Cs3U2Ge2O11 (P2_1/c, monoclinic) / r2SCAN+U / net magnetic moment: 0.06 μB per atom
NH4Fe(HCO2)Cl2 (C2/c, monoclinic) / r2SCAN+U+rVV10 / net magnetic moment: 0.33 μB per atom
NaAg2GaF8 (C2/m, monoclinic) / r²SCAN / net magnetic moment: 0.00 μB per atom
Ta2CoB2 (P4/mbm, tetragonal) / r²SCAN / net magnetic moment: 0.00 μB per atom